DFT results

GGA-PBEsol run on orthorhombic B1 Ca2 Co2 Si1 (space group Immm, No. 71), under biaxial strain of -3% in the (100) plane (remark: doubtful) finished: energy relative to the unstrained cell = 14.50 meV/atom
WC run on orthorhombic Pb2 S1 Se3 Sn2 (space group Pmm2, No. 25), uniaxial [010] strain of -1.5% finished: energy relative to the unstrained cell = 2.850 meV/atom, uniaxial stress, positive in tension = -2.333 GPa
r2SCAN+D3(BJ) run on monoclinic Bi2 Br1 I1 Se2 (space group Pm, No. 6), uniaxial [001] strain of +2.4% finished: energy relative to the unstrained cell = 1.855 meV/atom, uniaxial stress, positive in tension = 0.718 GPa
r2SCAN+SOC run on cubic Cu2 La1 Mg1 (space group Fm-3m, No. 225), under biaxial strain of +3.6% in the (111) plane (remark: doubtful) finished: energy relative to the unstrained cell = 8.326 meV/atom